DFT results

crystal; symmetry; case; method; remark; result
Cu₁₂Sb₄S₁₃ tetrahedrite; -; -; r²SCAN; -; net magnetization 0.1 μB per atom
DyMoO₄Cl; C2/m; magnesium-on-dysprosium substitution, growth conditions most conducive to defect formation; r²SCAN with HSE06 band edges; -; formation energy for E_F in the middle of the band gap 1.43 eV
BaS₂; C2/c; sulfur-site vacancy; r²SCAN+rVV10 with HSE06 band edges; -; "transition level ε(0/4−) measured from the VBM 1.94 eV; transition level ε(0/4−) measured down from the CBM 0.77 eV"
4H-SiC; -; sulfur-on-carbon substitution complexed with interstitial hydrogen; r²SCAN; S_C–H_i(+3) is lower with its parts further apart; metastable transition level ε(3+/2+) measured from the VBM 0.81 eV
MgSnAsP (010); Cc; SnAsP termination above Mg; r²SCAN+rVV10; -; "empty surface state depth below E_C 0.21 eV; isotropic surface stress f (tensile positive) 0.5 N/m"
Sb2Te3; C2/m; Sn on Sb's site, site 4i at 0.02 0 0.29, in the growth that favours it most; r²SCAN+rVV10 with HSE06 band edges; further charges may be stable; "defect formation energy of the +1 charge state for E_F at the valence band edge 0.66 eV; defect formation energy of the -1 charge state for E_F at the valence band edge 0.82 eV"
La2SiO5; C2/c; Pm on La's site, site 8f at 0.15 0.12 0.83, in the growth that favours it most; r²SCAN with HSE06 band edges; -; "defect formation energy of the +3 charge state for E_F at the valence band edge -2.52 eV; defect formation energy of the 0 charge state for E_F at the valence band edge 0.03 eV"
ZrMnSi; Pnma; (001) surface, ending in Zr over Si; r²SCAN; -; E_vac − E_F 3.6 eV
Ta₀.₂₅Cr₀.₇₅; Im-3m; chemically disordered alloy; r²SCAN; -; volume per atom 14 A^3/atom
ZrFeP (100); Pnma; Zr termination above Zr; r²SCAN; -; E_vac − E_F 3.5 eV
YAu₃Si₂ (100); C2/m; Au termination above Si and, on the other side, Au termination above Y; r²SCAN; -; "average surface energy 1.06 J m⁻²; average isotropic surface stress (positive = tensile) 1.6 N/m"
Ca₃Cu₂O₄Br₂ (001); I4/mmm; Br termination above Ca, from the bulk band edges; HSE06; -; electron affinity (EA) 4.3 eV
LaY7O12; C2/c; (110) surface, ending in YO2 over O, from the bulk band edges; r²SCAN; -; electron affinity (EA) 0.1 eV
NdCuS₂; P2₁/c; chlorine-on-sulfur substitution, on the 4e position, fractional coordinates 0.09, 0.73, 0.5; HSE06; 4f levels left out; "transition level ε(+/0) measured from the VBM 2.05 eV; donor ionization energy (+/0) 0.02 eV"
Zn2Ti3O8; P4332; (100) surface, ending in Zn over TiO4, from the bulk band edges; HSE06; -; electron affinity (EA) 3.6 eV
Cu₂Zn₀.₇₅Mg₀.₂₅SiSe₄; Pmn2₁; chemically disordered alloy; r²SCAN; -; volume per atom 21 A^3/atom